{"formula": "Sr2Ag2Sn (0 0 1)", "sg": "C2/c", "case": "terminated by a half-occupied layer of Sn, with Sr beneath", "xc": "r²SCAN", "electron work function [eV]": 3.1}
{"formula": "CuV2S4 (3 1 1)", "sg": "Fd-3m", "case": "terminated by 3 S, with S beneath", "xc": "r²SCAN", "electron work function [eV]": 5.7}
{"formula": "Fe7Zn (1 1 0)", "sg": "I4/mmm", "case": "terminated by 4 Fe, with Fe3Zn beneath", "xc": "r²SCAN", "electron work function [eV]": 3.8}
{"formula": "MgMnPd6 (0 0 1)", "sg": "I4mm", "case": "MgPd-terminated, with 2 Pd beneath", "xc": "r²SCAN", "electron work function [eV]": 4.4}
{"formula": "Y5Pt3 (10-10)", "sg": "P63/mcm", "case": "YPt-terminated, with Y beneath", "xc": "r²SCAN", "electron work function [eV]": 3.1}
{"formula": "Tm3Ni6Al2 (2 1 1)", "sg": "Im-3m", "case": "terminated by Al (out of Ni6Al2), with 2 Tm, 2 Ni (out of 3 Ni) and 2 Al beneath", "xc": "r²SCAN", "electron work function [eV]": 3.8}
{"formula": "YbZn2As2", "sg": "P-3m1", "case": "(10-10) surface, ending in half a plane of Yb over ZnAs", "xc": "r²SCAN", "electron work function [eV]": 2.3}
{"formula": "Ag2Zn2F7 (1 0 0)", "sg": "Fd-3m", "case": "terminated by Ag (out of Ag2Zn2), with 4 F (out of 5 F) and F beneath", "xc": "r²SCAN", "electron work function [eV]": 6.5}
{"formula": "Nb5MoSn2 (1 0 0)", "sg": "P-4m2", "case": "Nb2Sn-terminated, with Nb beneath", "xc": "r²SCAN", "electron work function [eV]": 4.1}
{"formula": "PdPt2F9 (1 0 1)", "sg": "C2", "case": "PtF2-terminated, with F beneath", "xc": "r²SCAN", "electron work function [eV]": 7.4}
{"formula": "La12YSn3", "sg": "P4/mmm", "case": "(001) surface, ending in LaY over 2 La", "xc": "r²SCAN", "electron work function [eV]": 2.8}
{"formula": "YPtP", "sg": "P-6m2", "case": "(10-10) surface, ending in Y over Pt", "xc": "r²SCAN", "electron work function [eV]": 3.1}